Computed values

ferroelectric orthorhombic HfO2, (Zr_Hf + Y_Hf) complex, charge 0, spin 1/2, about C1 symmetry, nucleus: O with 2 Hf at 2.02 to 2.13 Å and 1 Y at 2.43 Å, 2.35 Å from the atom with the most spin
functional: hybrid DFT (HSE06)
remark: the electron may be partly the host's own
net p-electron spin within the atom's projector augmented-wave sphere: 0.308 electrons

beta-Ga2O3 [No. 12], (Si_Ga + Be_Ga) complex, charge +1, spin 1/2, on the Ga site with 4 O at a mean 1.84 Å and the Ga site with 4 O at a mean 1.84 Å, about Cs symmetry, nucleus: Be with 3 O at 1.60 to 1.64 Å, part of the defect, 2.04 Å from the atom with the most spin
functional: hybrid DFT (HSE06)
net p-electron spin within the atom's projector augmented-wave sphere: -0.004 electrons

BN [F-43m], N on B's site, charge -1, spin 1/2, about Cs symmetry, nucleus: N with 4 B at 1.54 to 1.57 Å, 2.38 Å from the atom with the most spin, mean of 2 alike
functional: hybrid DFT (HSE06)
net p-electron spin within the atom's projector augmented-wave sphere: 0.012 electrons

MgO, (V_Mg + Sc_Mg) complex, charge +1, spin 1, about C2v symmetry, nucleus: O with 5 Mg at 2.04 to 2.08 Å, 3.04 Å from the atom with the most spin, mean of 2 alike
functional: hybrid DFT (HSE06)
remark: HSE06, which gave the structure, may spread the hole too far
net p-electron spin within the atom's projector augmented-wave sphere: 0.098 electrons